First-principles data

## Pt2B in P21/c
r²SCAN results
450 nm reflectance: 47 %
550 nm reflectance: 56 %
633 nm reflectance: 60 %
650 nm reflectance: 60 %